Simulation summary

Task: estimate the r2SCAN result for Ti2Zn2C (R-3m, no. 166).
Answer: elastic constant C11 230 GPa, elastic constant C12 80.6 GPa, elastic constant C13 56.6 GPa, elastic constant C33 187 GPa, elastic constant C44 25.4 GPa and elastic constant C14 33.2 GPa

Task: estimate the r2SCAN result for IrPS (Pca21, no. 29).
Answer: elastic constant C11 455 GPa, elastic constant C12 75.4 GPa, elastic constant C13 77.8 GPa, elastic constant C22 438 GPa, elastic constant C23 76.0 GPa and elastic constant C33 463 GPa

Task: estimate the r2SCAN result for ZnP4 (P21/c).
Answer: elastic constant C11 116 GPa, elastic constant C12 45.6 GPa, elastic constant C13 36.0 GPa, elastic constant C22 123 GPa, elastic constant C23 33.4 GPa and elastic constant C33 137 GPa

Task: estimate the r2SCAN result for CaIrAsO6 (P-31c, no. 163).
Answer: elastic constant C11 283 GPa, elastic constant C12 143 GPa, elastic constant C13 64.0 GPa, elastic constant C33 125 GPa, elastic constant C44 48.8 GPa and elastic constant C15 15.7 GPa

Task: estimate the r2SCAN result for MnGa (C2/m, no. 12).
Answer: elastic constant C44 78.0 GPa, elastic constant C55 32.8 GPa, elastic constant C66 59.2 GPa, elastic constant C15 2.2 GPa, elastic constant C25 -19.2 GPa and elastic constant C35 23.2 GPa

Task: estimate the r2SCAN result for Sc8Ni2Rh (C2/m, no. 12).
Answer: elastic constant C44 35.2 GPa, elastic constant C55 23.9 GPa, elastic constant C66 34.1 GPa, elastic constant C15 -0.3 GPa, elastic constant C25 1.8 GPa and elastic constant C35 -5.9 GPa

Task: estimate the r2SCAN result for ScAgZnIn (F-43m, no. 216).
Answer: elastic constant C11 108 GPa, elastic constant C12 80.4 GPa and elastic constant C44 56.1 GPa

Q: What does r2SCAN give for MoFeRhPt (I-4m2)?
A: The elastic constant C11 is 339 GPa, the elastic constant C12 is 216 GPa, the elastic constant C13 is 185 GPa, the elastic constant C33 is 415 GPa, the elastic constant C44 is 153 GPa and the elastic constant C66 is 217 GPa.